First-principles data

- (100) SrMnSi surface (space group P4/nmm), 7.9 Å film: LDA work function 3.01 eV
- (100) ordered Ni2Ge0.5Si0.5 surface (space group Pmn21), 7.5 Å film: EV93 density of states within about 0.2 eV of the Fermi level 0.675 states/eV per atom
- Au2In (space group Cmc21), Cd substituting for In, 1 in 12: HISS density of states within about 0.4 eV of the Fermi level 0.227 states/eV per atom
- ScNi2In (space group Fm-3m), Hf substituting for Sc, 1 in 8: r2SCAN+SOC density of states within about 0.4 eV of the Fermi level 0.645 states/eV per atom
- (001) Sr2ZnO3 surface (space group C2/c), 11.8 Å film: r2SCAN+D3(BJ)-ATM ionization energy 4.61 eV
- LaCN2F, (110)-oriented film, about 13 Å thick (on the ordered crystal's own axes): r2SCAN calculated smallest direct gap 3.594 eV
- Ti2Ru4PtAl3 (space group R3m): PBEsol bulk modulus 228 GPa
- SrPdAuGa2 (space group Cmme), neutral gold on the gallium site (AuGa) (4-fold site), 30-atom cell, from the pure elements: rev-vdW-DF2 (remark: doubtful: it includes the strain energy of another functional's geometry) formation energy 0.29 eV
- (010) Ca3Co4Ga2 surface (space group C2/m), 4.1 Å film: HSE06 calculated band gap 0.00 eV
- Fr2CdSe2 (space group Ibam), aluminum substitutional on cadmium (AlCd), 1 in 6: r2SCAN calculated widest gap near the Fermi level 1.995 eV, calculated gap between filled and empty levels 0.000 eV
- Pt6Cu8SnPb (space group P-1): SevenNet-l3i5 (machine-learned potential) volume 14.7 Å³ per atom
- Ca2Pt2GaSn3 (space group Cm): r2SCAN lattice constant a 10.82 Å, lattice constant b 4.384 Å, lattice constant c 7.379 Å